Simulation summary

When an Er(Hf) center in hafnium zirconate in Cmmm, no. 65 is calculated with r²SCAN with HSE06 band edges + a polaron self-interaction correction (remark: the host's gap may be too narrow; this method missed its lab check; 4f levels left out), the (0/−) thermodynamic transition level above the valence band edge is 0.60 eV and the (0/−) thermodynamic transition level below the conduction band edge is 4.70 eV.
When an Au(Zn) center in zinc monoselenide is calculated with DD-RSH-CAM (remark: spin-orbit coupling matters here, and is left out; a charge may not be stable; less sure for a partly filled d or f shell; this method missed its lab check), the (+/0) thermodynamic transition level above the valence band edge is 0.40 eV, the (+/0) thermodynamic transition level below the conduction band edge is 2.68 eV, the (0/−) thermodynamic transition level above the valence band edge is 1.02 eV and the (0/−) thermodynamic transition level below the conduction band edge is 2.06 eV. Measurements on ZnSe (F-43m) find a defect level above the valence band of 550 meV (for Au, acceptor, approximate value, unstrained ZnSe) and a defect level above the valence band of 550 meV (for Au, acceptor, approximate value, photoluminescence).
When a Ta(Al) center in aluminium arsenide is calculated with G0W0 from r²SCAN + r²SCAN relaxation energies (remark: spin-orbit coupling matters here, and is left out; less sure for a partly filled d or f shell; not converged with the cell's size; not checked against measurements), the (2+/+) thermodynamic transition level above the valence band edge is 0.72 eV.
When F_O in free-standing monolayer SnO is calculated with HSE06 (remark: such values missed their lab check), the (+/0) thermodynamic transition level above the valence band edge is 2.37 eV, the (+/0) thermodynamic transition level below the conduction band edge is 1.62 eV, the vacuum-aligned ε(+1/0) is -3.73 eV, the (0/−) thermodynamic transition level above the valence band edge is 2.97 eV, the (0/−) thermodynamic transition level below the conduction band edge is 1.02 eV and the vacuum-aligned ε(0/-1) is -3.13 eV.
When the nitrogen-on-oxygen substitutional defect in amorphous indium-gallium-zinc oxide (In:Ga:Zn molar ratio of 1:2:1) (site: O, original bonds: O–Zn 1.87 Å, O–Zn 1.91 Å, O–In 1.99 Å) is calculated with HSE06 (relaxed in HSE06) (remark: a learned potential made the glass; not checked against measurements, and a related check on crystals missed; one site in one model; includes a lasting rearrangement of the glass), the (+/−) thermodynamic transition level above the valence band edge is 2.01 eV.
We ran HSE06 on vanadium (V, which isn't a vacancy) on Hf's site in monoclinic HfO2 in P21/c (net spin 2 μB at charge -1 and 3 μB at charge -2) and found that its (−/2−) thermodynamic transition level above the valence band edge is 4.65 eV and its (−/2−) thermodynamic transition level below the conduction band edge is 1.07 eV.
We ran HISS on a nearest-neighbor V(Ga)–V(N) pair in gallium mononitride (spin magnetic moments of 2 and 1 μB in charge states +2 and +1, respectively) (remark: this method missed its lab check) and found that its (2+/+) thermodynamic transition level above the valence band edge is 1.23 eV and its (2+/+) thermodynamic transition level below the conduction band edge is 2.82 eV.
We ran HSE06 on a S(O) center in α-quartz silicon(IV) oxide (spin magnetic moments of 1 and 0 μB in charge states +1 and 0, respectively) and found that its (+/0) thermodynamic transition level above the valence band edge is 1.57 eV and its (+/0) thermodynamic transition level below the conduction band edge is 6.26 eV.
When interstitial Ru in B-Nb2O5 in C2/c is calculated with DD-RSH-CAM (remark: a lower state may be missing; less sure for a partly filled d or f shell; this method missed its lab check), the (2+/+) thermodynamic transition level above the valence band edge is 4.31 eV and the (2+/+) thermodynamic transition level below the conduction band edge is 0.65 eV.
When P on N's site in Si2ON2 in Cmc21 is calculated with r²SCAN with HSE06 band edges (remark: the host's gap may be too narrow; the carriers probably lie mostly on the host's atoms), the (+/0) thermodynamic transition level above the valence band edge is 0.93 eV, the (+/0) thermodynamic transition level below the conduction band edge is 5.69 eV, the (0/2−) thermodynamic transition level above the valence band edge is 5.80 eV and the (0/2−) thermodynamic transition level below the conduction band edge is 0.82 eV.
We ran DD-r²SCAN on a nearest-neighbor N(C)–Si(C) pair in cubic diamond (carbon) (lowest formation energy configuration for each q) and found that its (+/0) thermodynamic transition level above the valence band edge is 3.44 eV, its pressure coefficient of ε(+1/0) − EV is 12 meV/GPa and its rate of change with pressure of EC − ET for the (+1/0) level is -6 meV/GPa.
We ran HISS on a nearest-neighbor Hᵢ–Oᵢ pair in beta-trisilicon tetranitride (total magnetic moment 1 μB for q = 0 and 0 μB for q = -1, metastable configuration at q = 0) (remark: one charge is never the lowest (negative U); this method missed its lab check) and found that its (0/−) thermodynamic transition level above the valence band edge is 1.55 eV and its (0/−) thermodynamic transition level below the conduction band edge is 5.07 eV.
We ran dielectric-dependent range-separated hybrid r²SCAN on H-adatom-decorated Re_Mo in isolated 1L 2H-MoSe₂ (remark: the same atoms are lower as another defect; such values missed their lab check) and found that its (2+/+) thermodynamic transition level above the valence band edge is 0.34 eV, its (2+/+) thermodynamic transition level below the conduction band edge is 2.09 eV, its vacuum-aligned ε(+2/+1) is -5.64 eV, its (+/0) thermodynamic transition level above the valence band edge is 0.82 eV, its (+/0) thermodynamic transition level below the conduction band edge is 1.62 eV and its vacuum-aligned ε(+1/0) is -5.17 eV.
When a Hg(Ga) center in indium gallium zinc oxide in P2/m, no. 10 (ordered cation arrangement, net magnetization 0 μB (q = +1), 1 μB (q = 0)) is calculated with HSE06, the (+/0) thermodynamic transition level above the valence band edge is 0.41 eV and the (+/0) thermodynamic transition level below the conduction band edge is 2.61 eV.
We ran HSE06 on a P(N) center in h-boron nitride (remark: a charge may not be stable; the host's gap may be too narrow) and found that its (−/2−) thermodynamic transition level above the valence band edge is 5.50 eV and its (−/2−) thermodynamic transition level below the conduction band edge is 0.01 eV.
We ran DD-RSH-CAM on a Sn(Mg) center in magnesium monoxide (remark: the host's gap may be too wide) and found that its (2+/0) thermodynamic transition level above the valence band edge is 6.06 eV and its (2+/0) thermodynamic transition level below the conduction band edge is 2.47 eV.
When an O(P) center in indium monophosphide (spin magnetic moments of 0 and 1 μB in charge states +1 and 0, respectively) is calculated with DD-r²SCAN, the (+/0) thermodynamic transition level above the valence band edge is 1.16 eV and the (+/0) thermodynamic transition level below the conduction band edge is 0.32 eV.
When V_Hf in free-standing monolayer 1T-HfS₂ is calculated with dielectric-dependent range-separated hybrid r²SCAN (remark: the same atoms are lower as another defect; such values missed their lab check), the (2+/0) thermodynamic transition level above the valence band edge is 0.65 eV, the (2+/0) thermodynamic transition level below the conduction band edge is 2.41 eV and the vacuum-aligned ε(+2/0) is -6.85 eV.
When an adatom of H on free-standing monolayer MoSi2N4 is calculated with rev-vdW-DF2 (remark: depends on the cell's size; one charge is never the lowest in HSE06 (negative U); such values missed their lab check), the (0/−) thermodynamic transition level above the valence band edge is 0.62 eV, the (0/−) thermodynamic transition level below the conduction band edge is 1.14 eV and the vacuum-aligned ε(0/-1) is -4.96 eV.
We ran HSE06 on a Crᵢ center in anatase (titanium(IV) oxide) (remark: a lower state may be missing; less sure for a partly filled d or f shell; a charge may not be stable; an unsure finite-size correction; the host's gap is unsure; this method missed its lab check) and found that its (6+/5+) thermodynamic transition level above the valence band edge is 0.01 eV and its (6+/5+) thermodynamic transition level below the conduction band edge is 3.67 eV.
We ran HISS on a V(N) center in aluminium nitride (spin magnetic moments of 0 and 1 μB in charge states -1 and -2, respectively) (remark: the spin is unsure; this method missed its lab check) and found that its (−/2−) thermodynamic transition level above the valence band edge is 5.97 eV and its (−/2−) thermodynamic transition level below the conduction band edge is 0.65 eV.
When Ta on Al's site in ScAl7N8 in Cm (an ordered alloy, on the 2a site with 4 N neighbours at a mean 1.91 Å) is calculated with G0W0 from r²SCAN + r²SCAN relaxation energies (remark: spin-orbit coupling matters here, and is left out; less sure for a partly filled d or f shell; the host's gap may be too narrow; not converged with the cell's size; not checked against measurements), the (2+/+) thermodynamic transition level above the valence band edge is 3.53 eV.
We ran DD-RSH-CAM on a Sn(Zr) center in t-zirconium(IV) oxide and found that its (0/2−) thermodynamic transition level above the valence band edge is 5.06 eV and its (0/2−) thermodynamic transition level below the conduction band edge is 1.61 eV.
When free-standing 1T-SnSe₂ ML with O₂ in place of one Se atom is calculated with r²SCAN+rVV10 with spin–orbit coupling (remark: the same atoms are lower as another defect; one charge is never the lowest in HSE06 (negative U); such values missed their lab check), the (2+/+) thermodynamic transition level above the valence band edge is -0.11 eV, the (2+/+) thermodynamic transition level below the conduction band edge is 1.18 eV and the vacuum-aligned ε(+2/+1) is -6.40 eV.
We ran HSE06 on WS₂ (2H, freestanding monolayer, 2% biaxial tension) with C in place of one S atom (remark: such values missed their lab check) and found that its (0/−) thermodynamic transition level above the valence band edge is 1.36 eV, its (0/−) thermodynamic transition level below the conduction band edge is 0.52 eV and its vacuum-aligned ε(0/-1) is -4.67 eV.
When O on C's site in 3C-SiC in F-43m is calculated with HSE06 (remark: a less sure level; may be too deep), the (2+/+) thermodynamic transition level above the valence band edge is 1.84 eV, the (2+/+) thermodynamic transition level below the conduction band edge is 0.38 eV, the (+/0) thermodynamic transition level above the valence band edge is 2.18 eV and the (+/0) thermodynamic transition level below the conduction band edge is 0.05 eV.
We ran r²SCAN with HSE06 band edges on a Pᵢ center in α-aluminum(III) oxide in R-3c, no. 167 (remark: a lower state may be missing; not converged with the cell's size; the host's gap may be too narrow) and found that its (+/−) thermodynamic transition level above the valence band edge is 5.62 eV, its (+/−) thermodynamic transition level below the conduction band edge is 2.49 eV, its (−/3−) thermodynamic transition level above the valence band edge is 7.07 eV and its (−/3−) thermodynamic transition level below the conduction band edge is 1.04 eV.
When Ni-for-S substitution in a freestanding 2H-phase MoS₂ monolayer is calculated with r²SCAN+rVV10 (remark: such values missed their lab check), the (+/0) thermodynamic transition level above the valence band edge is -0.19 eV, the (+/0) thermodynamic transition level below the conduction band edge is 1.96 eV, the vacuum-aligned ε(+1/0) is -6.35 eV, the (0/−) thermodynamic transition level above the valence band edge is 1.75 eV, the (0/−) thermodynamic transition level below the conduction band edge is 0.02 eV and the vacuum-aligned ε(0/-1) is -4.41 eV.
We ran HSE06 on an O(F) center in rhombohedral aluminium trifluoride (remark: the host's gap may be too narrow; not checked against measurements) and found that its (+/0) thermodynamic transition level above the valence band edge is 1.84 eV, its (+/0) thermodynamic transition level below the conduction band edge is 8.70 eV, its (0/−) thermodynamic transition level above the valence band edge is 5.19 eV and its (0/−) thermodynamic transition level below the conduction band edge is 5.34 eV.
We ran r²SCAN with HSE06 band edges + a polaron self-interaction correction on a Li(Mg) center in magnesium aluminium oxide spinel (remark: the host's gap may be too narrow; this method missed its lab check) and found that its (0/−) thermodynamic transition level above the valence band edge is 1.86 eV and its (0/−) thermodynamic transition level below the conduction band edge is 5.32 eV.
When a single Al interstitial in H-free a-SiOC containing 9% C (averaged over the lowest-energy site in each cell) is calculated with r²SCAN+rVV10 on r²SCAN geometries (remark: not checked against measurements; the glass is a bond-switching model), the (3+/+) thermodynamic transition level above the valence band edge is 1.37 eV and the (+/0) thermodynamic transition level above the valence band edge is 2.81 eV.
We ran r2SCAN on a-Ga-Zn-O (Ga:Zn = 2:1) containing an O_i defect (at a site where it rests at charge 0 as a peroxide ion, with O bonded to Zn at 1.94 Å, Ga at 2.20 Å, and O bonded to Ga at 1.90 Å, Zn at 2.00 Å) (remark: a learned potential made the glass; not checked against measurements, and a related check on crystals missed; one site in one model) and found that its (0/2−) thermodynamic transition level above the valence band edge is 0.98 eV.